DFT results

Cu2VS4 in P-42m by optB86b-vdW (remark: doubtful: it includes the strain energy of another functional's geometry) => formation energy from the elements -0.6 eV atom⁻¹
CaY5Ru4 in P4/mmm by r2SCAN => formation energy from the elements -0.3 eV atom⁻¹
Cu4GaTe5 in R3m by PET-OMAD-S (machine-learned potential) => formation energy from the elements 0.0 eV atom⁻¹
YBiO3 in R-3 by SevenNet-l3i5 (machine-learned potential) => formation energy from the elements -2.3 eV atom⁻¹
MoRh3Al2 in P4/mmm by OFR2 (remark: doubtful: it includes the strain energy of another functional's geometry) => formation energy from the elements -0.7 eV atom⁻¹
Ta5MoC5 in P1 by PBEsol => formation energy from the elements -0.6 eV atom⁻¹
RuIr2Co9 in P-6m2 by MACE-MPA-0 (machine-learned potential) => formation energy from the elements 0.1 eV atom⁻¹
RhCu2In in I-4m2 by r2SCAN => formation energy from the elements -0.2 eV atom⁻¹
K2Li4SbAs in Pmm2 by LDA => formation energy from the elements -0.6 eV atom⁻¹
Si7C4Ge3 in R3 by r2SCAN+SOC => formation energy from the elements 0.1 eV atom⁻¹
Mo8Rh4AlNi3 in I4/mmm by PBEsol => formation energy from the elements -0.1 eV atom⁻¹
NbMo in Pm-3m by PET-OMAD-S (machine-learned potential) => formation energy from the elements -0.1 eV atom⁻¹
U2Ir2Sn in P4/mbm by r2SCAN (remark: doubtful) => formation energy from the elements -0.6 eV atom⁻¹
Si4SOSe6 in Cm by r2SCAN (remark: doubtful: it includes the strain energy of another functional's geometry) => formation energy from the elements -0.8 eV atom⁻¹
Sc3ZrPd2 in P4/mmm by PBEsol => formation energy from the elements -0.6 eV atom⁻¹
PtPd2Cu in Cmcm by r2SCAN+rVV10 (remark: doubtful: it includes the strain energy of another functional's geometry) => formation energy from the elements -0.1 eV atom⁻¹